HSE run on corundum (Al2O3), Te_O defect, overall spin moment 0 μB when the defect charge is +2, 1 μB when it is +1 (remark: such barriers missed their lab check, and real ones can be far lower) finished: classical thermal barrier for electron capture from the 1D configuration-coordinate model, starting charge state +2 = 1.34 eV, Marcus barrier height for electron trapping at the defect with charge +2 = 1.14 eV, classical h⁺ capture barrier (CCD curve crossing, q_initial = +1) = 0.76 eV, Marcus barrier for valence-band hole capture by the +1 charge state = 0.45 eV
r²SCAN+rVV10 on rev-vdW-DF2 geometries run on rutile TiO2, clean (110) surface, ordered monolayer of the alcohol C8H18O (R-OH → RO* + H*, R = octyl, H* on a surface anion) (remark: this kind of calculation missed its lab check; sensitive to the slab's thickness; at one density or more, protons moved, so the layer isn't quite the equation's product) finished: surface coverage that minimizes the energy per molecule (out of 2.61, 3.49 and 5.23) = 3.49 molecules/nm²
HSE06 ΔSCF on r²SCAN+rVV10 geometries run on bare GaN(10-10), C atom (in C4H10AlO; bonded to H, O and 2 C) of reacted AlMe2(OiPr) (split into C4H10AlO (on Ga and N) and CH3 (on Ga)), coverage 1.01 per nm² (remark: its lab check passed, but had no case like this; other products may be lower) finished: E_B(C 1s) (adsorbate-free surface E_vac = 0, calibrated to one experimental line) = 291.65 eV
r²SCAN with a full core hole run on amorphous gallium zinc oxide with an atomic Ga:Zn ratio of 1:1, O atom (neighbours Zn at 1.84 Å (which has 4 O), Zn at 1.85 Å (4 O), Zn at 1.94 Å (4 O)), defect-free, melt-quenched sample 1, broadened by 1 eV, energy scale aligned to the experimental peak of ZnO (remark: such values missed their lab check; a learned potential made the glass) finished: oxygen K-edge XAS onset (0.25 Mb cross-section threshold) = 531.82 eV, center of mass of the O K-edge XAS spectrum between 528 and 548 eV = 538.58 eV, 1st peak energy in O K-XANES (of 4 peaks) = 535.0 eV, energy position of oxygen K-edge XANES peak 2 of 4 = 537.3 eV, O K-edge photoabsorption peak location (no. 3 of 4) = 542.1 eV, O K-edge XAS peak position (4th of 4 peaks) = 545.1 eV
HSE run on interstitial O near the interface of Hf0.5Zr0.5O2/SiO2 on Si(001), d = 0.6 Å into Si from interface 1, upper SiO2/Si(001) face, 2-fold Si coordination for q = 0, 2-fold for q = -2 (remark: one site in one model; its rebonding leaves an atom further out short of a bond; its depth differs with its charge) finished: total spin moment in charge state -1 = 1 Bohr magnetons, length of the shortest bond formed by the O atom, with Si, charge state -1 = 1.607 angstrom, atomic charge of O in the intrinsic atomic orbital basis, charge state -1 = -0.93 e, peak single-atom spin from Hirshfeld population analysis, on Si, in the -1 charge state = 0.50 Bohr magnetons
HSE run on bixbyite In2O3 [Ia-3, No. 206], N_O–V_In, charge +1, spin 1/2, on the In site with 6 O at a mean 2.19 Å, about C1 symmetry, nucleus: In with 6 O at 2.11 to 2.39 Å, 3.55 Å from the atom with the most spin (remark: this charge is never the stable one; the isotropic part lacks core polarization) finished: isotropic part of the ¹¹⁵In hyperfine interaction = 14.7 MHz, ¹¹⁵In dipolar hyperfine coupling T (A∥ = A_iso + 2T) = 1.47 MHz
PBE0-D4//rev-vdW-DF2 run on solid Gd(thd)3(bipy), molecular crystal, P-1 symmetry, primitive-cell Z = 2, hypothetical structure with the Dy analogue as template (remark: the same calculation in rev-vdW-DF2 missed its lab check on differences between like compounds) finished: electronic energy change on sublimation (no vibrational terms) = 176.7 kJ/mol, enthalpy of sublimation at 298 K = 172.4 kJ/mol, D4 dispersion contribution to the static sublimation energy = 220.9 kJ/mol
r²SCAN run on amorphous In-Ga-Zn oxide (In:Ga:Zn = 3:2:1), O atom (bonded to 2 In, 1 Ga and 1 Zn; 3.94 Å from the defect) at an O vacancy holding one H (charge +1; as H on metal; the missing O was bonded to 2 In, 1 Ga and 1 Zn; nearest metals Ga at 1.8 Å, Zn at 2.1 Å, In at 2.2 Å, In at 2.5 Å and In at 3.4 Å) (remark: not checked against measurements; a learned potential made the glass; without the cell's charged background, about 0.2 eV higher per unit of positive charge; with the core hole its sign may differ) finished: O 1s binding energy shift in the initial-state approximation, relative to the O mean in the pristine film = 0.34 eV, initial-state chemical shift of the O 1s XPS binding energy from the same atom's defect-free value = 0.12 eV
HSE06 on r²SCAN geometries run on amorphous indium zinc oxide with an atomic In:Zn ratio of 1:2, O atom (bonded to 1 In and 3 Zn; 3.05 Å from the defect) at an O vacancy (charge 0; the missing O was bonded to 2 In and 1 Zn; nearest metals In at 1.6 Å, Zn at 1.6 Å, In at 2.1 Å, Zn at 2.9 Å and Zn at 3.2 Å) (remark: such values missed their lab check; a learned potential made the glass) finished: oxygen-17 quadrupolar coupling C_Q = -2.05 MHz
transition-state theory on HSE06-D3(BJ)//r²SCAN+rVV10 with a CCSD(T) cluster correction run on α-quartz SiO2(10-10) with 7.6 vicinal silanols per nm², etch step (*O)2Si(OH)2 + H2O(g) + H2O(g) → (*O)Si(OH)3 + *OH + H2O(g) (H2O breaking the Si-O back bond, with a second H2O as the proton's relay; once the site has reacted with 1 H2O), 1.31 nm² surface cell (remark: r2SCAN+rVV10 missed its lab check on barriers; a higher saddle may lie on the way) finished: decadic logarithm of the barrier-crossing rate constant in s⁻¹ from the adsorbed state at 25 °C = -20.7, decadic logarithm of the barrier-crossing rate constant in s⁻¹ from the adsorbed state at 250 °C = -7.2, decadic logarithm of the barrier-crossing rate constant in s⁻¹ from the adsorbed state at 600 °C = 0.0
B3LYP-D4/C-PCM run on peroxyacetic acid/HF oxidation of the Si-H bond in the SiGe cluster model Si(GeH3)3-H, in water, 3 additional explicit water molecules, 1 M preassociated etchant, single-step oxidation (remark: this method missed its lab check) finished: ΔG at 25 °C from the lower to the upper of the two points defining the ωB97M-V barrier = 119.1 kJ/mol
LAK on r²SCAN geometries run on amorphous gallium zinc oxide with an atomic Ga:Zn ratio of 1:5, O atom (bonded to 4 Zn; 2.11 Å from the defect) at interstitial H (charge -1; as a hydroxyl; nearest metals Zn at 2.3 Å, Zn at 2.3 Å, Zn at 2.4 Å, Zn at 2.4 Å and Zn at 2.5 Å) (remark: such values missed their lab check; a learned potential made the glass; it may ionize in a larger cell; metals trap two of the electrons, and in HSE06 such forms are almost never as stable as charge +1; includes a lasting rearrangement of the glass) finished: oxygen-17 quadrupolar coupling C_Q = 2.05 MHz
r²SCAN+rVV10 run on InGaZnO4 glass, reaction In-O + H2S → In-SH + H-O of one molecule with one In-O bond, at one 2.23 Å bond picked for a low transition state, with the attacked In bonded to 6 O, and the leaving O to 1 Ga, 2 Zn and 1 In at angles of 95°, 123° and 126° to the bond (remark: this method missed its lab check on reaction energies; a learned potential made the glass; other bonds change too; the search is unsure in glasses with a metal; the molecule falls apart with no barrier) finished: reaction Gibbs energy at 25 °C and 1 bar partial pressure of each gas = 0.50 eV, reaction Gibbs energy at 400 °C and 1 bar partial pressure of each gas = 1.15 eV, reaction Gibbs energy at 900 °C and 1 bar partial pressure of each gas = 1.98 eV
r²SCAN+rVV10//rev-vdW-DF2 run on the reaction CH3OH* → CH3* + OH* on Mo(110) precovered with 1.7 PhEt per nm², 1.75 nm² cell, PhEt: ethylbenzene (remark: the same calculation in rev-vdW-DF2 missed its lab check on clean surfaces' barriers; the search may have missed a lower arrangement of the layer; the clean surface's cell may differ in width) finished: E_TS(covered) − E_TS(clean), both relative to the gas phase = 0.14 eV
rev-vdW-DF2 run on SiH2I* on CO-precovered Si-terminated t-MoSi2(112) (9.7 CO per nm²), surface cell area 1.24 nm² (remark: the surface itself rearranges; an adsorbed state may be short-lived; the layer has a lower arrangement that the search missed; may include a further rebuilding of the surface) finished: net Bader charge of the adsorbate = 0.19 e, ΔWF on adsorption = -0.27 eV, wavenumber of the stiffest harmonic adsorbate mode = 2209 1/cm
RPBE on r²SCAN geometries run on trigonal Ta2C [P-3m1, No. 164], bismuth diffusing by the vacancy mechanism, occupying the Ta lattice site, associated with a missing Ta atom (remark: not checked against measurements) finished: solute–vacancy binding energy (positive = attractive) = 2.64 eV
r²SCAN on r²SCAN+rVV10 geometries run on uncovered (0001) face of titanium, C atom (in C4H10NSi; bonded to 3 H and N; one of 2 alike) of reacted SiMe2(NMe2)2 (split into C4H10NSi (on Ti), 2 × H (on Ti) and C2H6N (on Ti)), adsorbate coverage of 0.84 per nm² (remark: other products may be lower; the hole is probably overscreened in this small cell; a charge-transfer final state, so the main line may lie higher) finished: final-state Bader charge of C, including the core-hole charge = -0.77 e, ΔN_Bader of the adsorbate (core-hole state minus ground state, overestimates charge transfer) = 0.61
r²SCAN run on Sn-doped cubic BN (F-43m) with 1.56% of the B sites substituted (1.3×10²¹ cm⁻³), periodically repeated neutral dopants, lattice constants fixed at the undoped r2SCAN values, no SOC (remark: the same calculation in HSE06 missed its lab check) finished: theoretical change in E_g with doping (host-like valence edge to host-like conduction edge) = -0.089 eV
r²SCAN run on amorphous In-Ga-Zn oxide (In:Ga:Zn = 4:1:1), O atom (bonded to 4 In; 2.88 Å from the defect) at an O vacancy (charge 0; the missing O was bonded to 2 In and 1 Ga; nearest metals Ga at 1.6 Å, In at 1.8 Å, In at 2.5 Å, In at 3.3 Å and In at 3.5 Å) (remark: such values missed their lab check; a learned potential made the glass) finished: oxygen-17 quadrupolar coupling C_Q = 1.56 MHz, quadrupolar asymmetry parameter η_Q = 0.43
HSE06-D3(BJ)//r²SCAN+rVV10 run on Si(100)(2×1)-F, one F atop each dimer atom, etch step (*Si)2(*SiF)SiF + F(g) → (*Si)2SiF2 + *SiF• (F• breaking the Si-Si dimer bond), 1.18 nm² surface cell (remark: not checked against measurements) finished: reaction energy from the separated reactants to the product = -3.84 eV
r²SCAN run on Rh [Fm-3m], cleavage through a sheet of interstitial He in the (111) plane, 4.0 He per nm² or 1 per 4 primitive cells of the plane, neutral cell, cut between atomic planes 2.19 Å apart (remark: r2SCAN probably overstates the clean faces' magnetism) finished: traction at a rigid opening displacement of 0.25 Å = 14.3 GPa, traction at a rigid opening displacement of 0.45 Å = 16.9 GPa, traction at a rigid opening displacement of 0.65 Å = 16.2 GPa, traction at a rigid opening displacement of 0.9 Å = 13.7 GPa, traction at a rigid opening displacement of 1.4 Å = 8.21 GPa, traction at a rigid opening displacement of 2.2 Å = 3.11 GPa
PBEsol on rescaled r²SCAN geometries run on tetragonal W2N [I4_1/amd, No. 141], freestanding (101) thin film (t = 0.75 nm), 12-atomic-layer slab, W-terminated on both sides, each cut 0.94 Å above the next N/W layer, transport along [010] at 300 K (remark: not checked against measurements; functionals differ widely on its moments) finished: conductance per unit width in the ballistic limit = 5.73 G₀/nm, Sharvin conductance per unit area = 0.591 ×10¹⁵ S/m², ballistic conductance per unit area relative to bulk = 0.645, conductivity ratio σ/σ_bulk assuming equal, constant relaxation times = 0.447
r²SCAN+rVV10 run on BCl3 on AlN(0001) terminated by a 3:1 mix of OH and H2O on the top Al atoms, molecular adsorption, coverage 1.00 nm⁻² (remark: the slab has an unscreened polarization field; the surface is metastable, as it has a lower form; a bond of the surface opens) finished: net Bader charge of the adsorbate = 0.07 e, E_vac(after adsorption) − E_vac(before adsorption) = 0.97 eV
HSE06-D3(BJ)//r²SCAN+rVV10 run on InN (10-10) surface, otherwise clean, reaction GaCl2* → GaCl* + Cl* (decomposition of an adsorbed fragment; the group's Cl moves to a surface In atom that is three or more bonds from its site, and its Ga atom bonds to a surface N atom that is two bonds from its site) at two bonded surface atoms (In-H and N-GaCl2), 1.61 nm² surface cell (remark: not checked against measurements; the initial surface has a lower form; the surface rearranged as it relaxed) finished: energy of the products relative to the reactants = -0.56 eV
RPBE//rev-vdW-DF2 run on elementary step Al(CH3)Cl2* + * → Al(CH3)Cl* + Cl* on Ni2Al3(10-11) with Al termination finished: activation energy from the adsorbed reactant = 0.35 eV, E_TS − E(gas-phase reactant) = -1.26 eV
HSE run on cubic Y2O3 [Ia-3], Al on Y's site next to Al on Y's site, charge -1, spin 1/2, on the Y site with 6 O at a mean 2.28 Å and the Y site with 6 O at a mean 2.28 Å, about C1 symmetry, nucleus: Y with 6 O at 2.27 to 2.35 Å, 3.8 Å from the atom with the most spin (remark: hardly checked against measurements for such a metal; the orbital term is left out, and may be large; the isotropic part lacks core polarization) finished: yttrium-89 principal hyperfine coupling closest to zero = -20.3 MHz, intermediate-magnitude principal component of A(⁸⁹Y) = -20.3 MHz, ⁸⁹Y principal hyperfine coupling constant (largest in magnitude) = -23.6 MHz
r²SCAN run on amorphous indium gallium oxide with an atomic In:Ga ratio of 1:1, O atom (bonded to 1 In and 2 Ga; 2.75 Å from the defect) at an O vacancy with one H 2.6 Å away (charge -1; as H on metal; the missing O was bonded to 2 In and 1 Ga; the metals nearest to the vacant site are Ga at 1.6 Å, In at 1.9 Å, In at 2.0 Å, Ga at 3.6 Å and In at 3.7 Å) (remark: such values missed their lab check; a learned potential made the glass; metals trap two of the electrons, and in HSE06 such forms are almost never as stable as charge +1) finished: oxygen-17 quadrupolar coupling C_Q = 5.27 MHz, quadrupolar asymmetry parameter η_Q = 0.22
RPBE ΔSCF on r²SCAN+rVV10 geometries run on uncovered (111) face of palladium, Al atom (in C2H6Al; bonded to 2 C, and to 3 Pd of the surface) of the adsorbed product of the step AlMe3 → AlMe2* + Me*, adsorbate coverage of 0.95 per nm² (remark: its lab check passed, but had no case like this; its calibration, in a metal, may not carry over; the product may have lower forms) finished: Al 2p3/2 binding energy (referenced to the Fermi level, calibrated to one measured line) = 72.63 eV
HSE run on zircon (ZrSiO4), N_O–V_O, ground-state structure at each charge state q (remark: the spin is unsure; the pair may not be bound; not checked against measurements) finished: relaxation volume in charge state -3 with the Fermi level at the valence band maximum = 6.6 Å3, relaxation volume in charge state -3 with the Fermi level at the conduction band minimum = -6.6 Å3, biaxial strain coefficient of the formation energy ((001) plane, tensile strain positive) in charge state -3, Fermi energy at the valence-band maximum = -28 meV/%, strain derivative of the defect formation energy for uniaxial stress along [100] (tensile strain positive), charge state -3, E_F at the VBM, minimum over defect orientations = -18 meV/%, maximum strain derivative of the defect formation energy over orientations, uniaxial tension along [100], charge state -3, Fermi level at the VBM = -9 meV/%
r²SCAN run on amorphous indium gallium oxide with an atomic In:Ga ratio of 2:1, In atom (bonded to 6 O; 3.88 Å from the defect) at interstitial H (charge -1; as a hydroxyl; nearest metals Ga at 2.3 Å, In at 2.4 Å, In at 2.5 Å, In at 2.7 Å and In at 2.8 Å) (remark: not checked against measurements; a learned potential made the glass; it may ionize in a larger cell; metals trap two of the electrons, and in HSE06 such forms are almost never as stable as charge +1; without the cell's charged background, about 0.2 eV higher per unit of positive charge; with the core hole its sign may differ) finished: In 1s binding energy shift in the initial-state approximation, relative to the In mean in the pristine film = -0.29 eV, initial-state chemical shift of the In 1s XPS binding energy from the same atom's defect-free value = 0.22 eV
transition-state theory on r²SCAN+rVV10 run on otherwise H-passivated Si(111) surface, reaction F* + H* → HF(g) (recombinative desorption) at two neighbouring top atoms (Ge-F and Ge-H), 1.15 nm² surface cell (remark: this method missed its lab check on barriers; a state with two lone dangling bonds may have a lower, spin-polarized form; the products lie above the transition state) finished: log10(k/s⁻¹) at 400 °C = -0.3, log10(k/s⁻¹) at 600 °C = 2.8, log10(k/s⁻¹) at 800 °C = 4.7, log10(k/s⁻¹) at 1000 °C = 6.1
GGA-PBEsol run on antipolar orthorhombic (Pbca) Hf0.75Zr0.25O2 doped with 6.25 cat.% Mg, charge-compensated by oxygen vacancies on 3.12% of the O sites, zero stress, one Hf23Zr7Mg2O62 special quasirandom structure (SQS) (remark: not checked against measurements) finished: theoretical band gap (counting any defect levels) = 3.83 eV